Simulation summary

Calculations on TaWCoTl in I4/mmm with DFT (r2SCAN) yield a formation energy from the elements of 0.05 eV per atom.
With r2SCAN+rVV10, we obtain for TaCu₂AgTe₄ in P4̄2m, No. 111 a formation energy from the elements of -0.27 eV per atom.
With DFT (r2SCAN), we obtain for HgCo₂As₂ in I4/mmm, No. 139 a formation energy from the elements of 0.00 eV per atom.
With HSE06+D3, we obtain for HgMo2Te4 in P-3m1 a formation energy from the elements of -0.27 eV per atom.
In experiments on AlSb (F-43m), the formation enthalpy is -50.2 kJ/mol, or -0.26 eV/atom. Calculations on AlSb (aluminum antimonide) with HSEsol yield a formation energy from the elements of -0.26 eV per atom.
With DFT (r2SCAN), we obtain for Mg₄As₂Te in R3̄m, No. 166 a formation energy from the elements of -0.70 eV per atom.
With DFT (PBEsol), we obtain for TaZr₂LiC₂O₂ in R3̄m, No. 166 a formation energy from the elements of -1.83 eV per atom.
With r2SCANh, we obtain for Ti₆ZrSr₈TeO₂₄ in P1̄, No. 2 a formation energy from the elements of -3.26 eV per atom.
With DFT (r2SCAN), we obtain for Ti₁₂O₂₃ in C2/m, No. 12 a formation energy from the elements of -3.31 eV per atom.
With DFT (r2SCAN), we obtain for ordered Nd₂Te₀.₅Se₂.₅ in I4̄, No. 82 a formation energy from the elements of -2.09 eV per atom.
Calculations on ZrCaGe in P4/nmm, No. 129 with DFT (PBEsol) yield a formation energy from the elements of -0.57 eV per atom.
Calculations on Nb₃CsSb₃ in P3̄m1, No. 164 with r2SCAN+rVV10 yield a formation energy from the elements of -0.45 eV per atom.
As measured, WO3 (P21/c) has a formation enthalpy of -836.8 kJ/mol (298 K, summed from stepwise oxidation enthalpies). Calculations on WO₃ (tungsten trioxide) in P6₃, No. 173 with DFT (r2SCAN) yield a formation energy from the elements of -2.30 eV per atom.
Calculations on PdCu8Sn3 in Cmcm with DFT (r2SCAN) yield a formation energy from the elements of -0.04 eV per atom.
Calculations on Fe5Sn3 in P63/mcm with DFT (r2SCAN) yield a formation energy from the elements of 0.29 eV per atom.
Calculations on Bi2W2O9 in Cmc21 with DFT (r2SCAN) yield a formation energy from the elements of -1.99 eV per atom.